a Σ3 twist (110) grain boundary in Cu with C for its tight atom | r²SCAN (CP2K, on a learned potential's structure, mesh ang: 28, transmission mesh ang: 130) | specific resistance 0.51 fΩ m²
a (11-23) grain boundary in Ru | r²SCAN (our DFT code, on a learned potential's structure, cutoff ev: 500, lead ang: 30, mesh ang: 28, transmission mesh ang: 130) | specific resistance 0.615 fΩ m²
(110) twist grain boundary (Σ = 3) of Cu with a solute O atom in place of the tight-site Cu atom | LDA (CP2K, on a learned potential's structure) | specific resistance 0.578 fΩ m²
(110) twist grain boundary (Σ = 3) of W with a solute N atom in place of the tight-site W atom | LDA (CP2K, on a learned potential's structure, mesh ang: 28, transmission mesh ang: 130) | specific resistance 1.742 fΩ m²
W Σ3(112) with S_i at GB site 1 | r²SCAN (CP2K, on a learned potential's structure, mesh ang: 28, transmission mesh ang: 130) | specific resistance 2.406 fΩ m²
Mo Σ19(116) GB with P_i at site 1, O_i at site 2 and O_Mo at the tight site | r²SCAN (our DFT code, on a learned potential's structure, lead ang: 30, mesh ang: 28, transmission mesh ang: 130) | specific resistance 1.343 fΩ m²
a (10-12) grain boundary in Ru with O in hole 1 and C for its roomy atom and S for its tight atom | r²SCAN (our DFT code, on a learned potential's structure) | specific resistance 1.083 fΩ m²
Σ17(410) grain boundary in copper containing an interstitial sulfur impurity at site 1 | LDA (SIESTA, on a learned potential's structure, single-ζ) | specific resistance 0.695 fΩ m²
Ru (20$\bar{2}$3) GB + C interstitial (site #1) | LDA (CP2K, on a learned potential's structure) | specific resistance 0.652 fΩ m²
Σ19(116) CSL boundary in Mo with S solute in interstitial void 2 | r²SCAN (our DFT code, on a learned potential's structure, lead ang: 30, mesh ang: 28, transmission mesh ang: 130) | specific resistance 1.161 fΩ m²
Ir Σ3(112) with P_i at GB site 1 | LDA (CP2K, unrelaxed, basis: double-ζ polarised, transmission mesh ang: 130) | specific resistance 0.631 fΩ m²
Mo Σ11(332) with C_i at GB site 3, C_Mo at the loose site and O_Mo at the tight site | r²SCAN (our DFT code, on a learned potential's structure, lead ang: 32, transmission mesh ang: 130) | specific resistance 1.656 fΩ m²
vacancy-containing Cu Σ9(221) GB (host atom missing from the site with large free volume) | r²SCAN (our DFT code, on a learned potential's structure) | specific resistance 0.187 fΩ m²
Σ3 (110) twist boundary in tungsten with interstitial phosphorus at position 1 | r²SCAN (CP2K, on a learned potential's structure, mesh ang: 28, transmission mesh ang: 130) | specific resistance 1.854 fΩ m²
second structural variant of the Σ9(221) Mo boundary | r²SCAN (our DFT code, on a learned potential's structure, mesh ang: 28, transmission mesh ang: 130) | specific resistance 0.944 fΩ m²
Ru (20$\bar{2}$1) GB + O interstitial (site #1) | LDA (CP2K, on a learned potential's structure, grid ry: 600, mesh ang: 28, transmission mesh ang: 130) | specific resistance 0.793 fΩ m²
Σ17(334) GB in Mo with S replacing the Mo atom at the spacious site and C replacing the one at the compact site | r²SCAN (our DFT code, on a learned potential's structure, cutoff ev: 550, lead ang: 30, mesh ang: 32, transmission mesh ang: 180) | specific resistance 1.134 fΩ m²
Σ19(331) CSL boundary in Co with N solute in interstitial void 1 | r²SCAN (our DFT code, mesh ang: 32, transmission mesh ang: 130) | specific resistance 1.026 fΩ m²
Mo Σ13(320) GB + C_Mo (open site) | LDA (SIESTA, on a learned potential's structure, basis: double-ζ polarised, mesh ang: 30, reach ang: 12, transmission mesh ang: 130) | specific resistance 0.785 fΩ m²
C-doped Ir Σ5(210) GB (interstitial site 1) | LDA (CP2K, on a learned potential's structure, grid ry: 600, mesh ang: 28, transmission mesh ang: 130) | specific resistance 0.712 fΩ m²
Σ13(510) GB in W containing an interstitial Cl impurity in cavity 1 | LDA (SIESTA, on a learned potential's structure, basis: double-ζ polarised, mesh ang: 28, reach ang: 12, transmission mesh ang: 130) | specific resistance 1.702 fΩ m²
a (11-23) grain boundary in Ru with C in hole 1 and S in hole 2 and its roomy atom taken out and C for its tight atom | LDA (SIESTA, on a learned potential's structure, single-ζ) | specific resistance 0.803 fΩ m²
Si-doped Rh Σ11(113) grain boundary (substitution at the loose site) | r²SCAN (CP2K, on a learned potential's structure, mesh ang: 28, transmission mesh ang: 130) | specific resistance 0.509 fΩ m²
Σ = 11 (113) boundary in rhodium containing one C interstitial at position 1 and one H interstitial at position 2 | LDA (CP2K, on a learned potential's structure, mesh ang: 28, transmission mesh ang: 130) | specific resistance 0.556 fΩ m²
a Σ3 twist (110) grain boundary in W with O for its tight atom | r²SCAN (our DFT code, on a learned potential's structure, cutoff ev: 500, lead ang: 28, mesh ang: 40, transmission mesh ang: 130) | specific resistance 1.773 fΩ m²
Σ13(320) Cu grain boundary co-doped with C in interstitial position 2 and S on the open Cu site | LDA (SIESTA, on a learned potential's structure, single-ζ) | specific resistance 0.951 fΩ m²